Simulation summary

Task: estimate the r2SCAN result for InGa3O6 (R3).
Answer: formation energy -2.0 eV/atom

Task: estimate the PBE result for a neutral H(i) center in β-Ge3N4 (P63/m) (28-atom cell, Ge-rich).
Answer: formation energy 1.7 eV